According to RPBE//rev-vdW-DF2, the reaction NHN* → N2* + H* on W(110) has a transition-state energy relative to the adsorbed reactant of 1.20 eV.

According to optB88-vdW//rev-vdW-DF2, the reaction Ru(C2H5)F4* → Ru(C2H4)F4* + H* on Ru(0001) (remark: the same calculation in rev-vdW-DF2 missed its lab check) has a transition-state energy relative to the adsorbed reactant of 0.83 eV.

According to rev-vdW-DF2, the reaction Al(CH3CH(CH2)CH3)2(iPr-amd)* → Al(CH3CH(CH2)CH3)2* + iPr-amd* on Al/Ni-terminated NiAl(110) (iPr-amd: N,N'-diisopropylacetamidinate) (remark: this method missed its lab check; a much lower path may exist; only an estimate, as no saddle converged) has a transition-state energy relative to the adsorbed reactant of 1.47 eV and a transition-state level on the energy profile, with the gas-phase reactant as zero of 0.36 eV.

According to rev-vdW-DF2, the reaction SiH2CH3* → SiHCH3* + H* on Si-terminated NbSi2(10-12) (remark: this method missed its lab check; further bonds break past the saddle) has a transition-state energy relative to the adsorbed reactant of 0.06 eV.

According to optB88-vdW//rev-vdW-DF2, *SiH2F2 → *SiHF2 + *H on t-MoSi2(112) (tetragonal phase, Si-terminated) (remark: the same calculation in rev-vdW-DF2 missed its lab check; the barrier may be too low, as DFT didn't follow the whole path) has a transition-state energy relative to the adsorbed reactant of 0.50 eV and a transition-state level on the energy profile, with the gas-phase reactant as zero of 0.20 eV.

According to optB88-vdW//rev-vdW-DF2, *N(CH3)2 → *CH3NCH2 + *H over Mo(111) (remark: the same calculation in rev-vdW-DF2 missed its lab check) has a transition-state energy relative to the adsorbed reactant of 0.68 eV.

According to rev-vdW-DF2, the reaction Hhfac* → hfac* + H* on Ir(111) (Hhfac: hexafluoroacetylacetone (enol), hfac: hexafluoroacetylacetonate) (remark: this method missed its lab check) has a transition-state energy relative to the adsorbed reactant of 0.70 eV and a transition-state level on the energy profile, with the gas-phase reactant as zero of -1.02 eV.

According to optB88-vdW//rev-vdW-DF2, the elementary step acac* → CH3C(O)CHC(CH2)O* + H* on the (111) surface of rhodium (acac: acetylacetonate) (remark: the same calculation in rev-vdW-DF2 missed its lab check) has a transition-state energy relative to the adsorbed reactant of 0.46 eV.

At the optB88-vdW//rev-vdW-DF2 level, the reaction SiClF3* → SiClF2* + F* on Si-terminated C49-TiSi2(021) (axes a < c < b) (remark: the same calculation in rev-vdW-DF2 missed its lab check; DFT didn't follow the whole path) shows a transition-state energy relative to the adsorbed reactant of 0.53 eV and a transition-state level on the energy profile, with the gas-phase reactant as zero of 0.21 eV.

According to r2SCAN+rVV10//rev-vdW-DF2, CH2NCH(ads) → CH2NC(ads) + H(ads) on NiSi(010) (Ni/Si termination, b < a < c) (remark: the same calculation in rev-vdW-DF2 missed its lab check) has a transition-state energy relative to the adsorbed reactant of 1.22 eV.

At the r2SCAN+rVV10//rev-vdW-DF2 level, the reaction ring-C6* → chain-C6* on Al/Co-terminated CoAl(110) (chain-C6: a chain of bare carbon atoms, ring-C6: a ring of bare carbon atoms) (remark: the same calculation in rev-vdW-DF2 missed its lab check; the slab's lower magnetic state isn't used) shows a transition-state energy relative to the adsorbed reactant of 0.95 eV.

At the RPBE//rev-vdW-DF2 level, the surface reaction SiCl2OCH3_ads → CH3O_ads + SiCl2_ads on TaSi2(10-12), Si termination shows a transition-state energy relative to the adsorbed reactant of 0.34 eV.